At the r²SCAN level, Ag₅H₂F₁₂ (space group C2/m, no. 12) (remark: without LO-TO splitting) shows a highest Γ-point phonon frequency of 1750 cm^-1.
At the r²SCAN level, beta-cristobalite AlPO4 (space group F-43m) (remark: without LO-TO splitting) shows a highest Γ-point phonon frequency of 1196 cm^-1.
At the r²SCAN level, MgBaNa₂I₆ (space group P2₁, no. 4) (remark: without LO-TO splitting) shows a highest Γ-point phonon frequency of 214 cm^-1.
At the r²SCAN+rVV10 level, Mg₂BO₄H (space group P2₁, no. 4) (remark: without LO-TO splitting) shows a highest Γ-point phonon frequency of 3581 cm^-1.
At the r²SCAN+rVV10 level, Ge₂SeS (space group Pmc2₁, no. 26) (remark: without LO-TO splitting) shows a highest Γ-point phonon frequency of 312 cm^-1.